- an adlayer of AlF on Mo(111), 1.2 nm² cell: RPBE//rev-vdW-DF2 (remark: not checked against measurements; at best metastable in rev-vdW-DF2) average chemisorption or physisorption energy per adsorbate at 12.5 per nm², negative if bound -2.47 eV
- O$_6$Pb$_2$TiZr (R3m, rhombohedral), tungsten substitutional on lead, Wyckoff 3a site with 9 O neighbours, mean distance 2.77 Å, chemical potentials set to the elemental phases: rev-vdW-DF2 with HSE06 band edges (remark: not checked against measurements) ΔH$_f$ (E$_F$ = E$_{VBM}$ + E$_g$/2) 0.16 eV, energetically most favorable charge state, Fermi level halfway between VBM and CBM 4 e
- ZrO$_2$ with the monoclinic P21/c crystal structure, in-plane cell vectors of the polar phase's (001) plane scaled by -3% biaxial strain, own orientation of lowest energy: DFT (LDA) (remark: not checked against measurements) min(a$_{pc}$, b$_{pc}$, c$_{pc}$) 4.866 Å, intermediate pseudo-cubic cell parameter 5.057 Å, max(a$_{pc}$, b$_{pc}$, c$_{pc}$) 5.364 Å
- α-Al$_2$O$_3$, pair made of a carbon substitutional on aluminum and hydrogen at an interstitial site, charge -1, spin 1/2, about C1 symmetry, nucleus: Al with 6 O at 1.84 to 2.13 Å, 3.08 Å from the atom with the most spin: DFT-HSE06 (remark: this charge is never the stable one) ²⁷Al C$_Q$ 5.19 MHz, quadrupolar asymmetry parameter η$_Q$ 0.55, Voronoi spin population of the atom 0.004 electrons, PAW-sphere s spin population of the atom 0.001 electrons, spin-up minus spin-down p occupation in the atom's PAW sphere 0.002 electrons, N$_d$↑ − N$_d$↓ in the atom's PAW sphere 0.001 electrons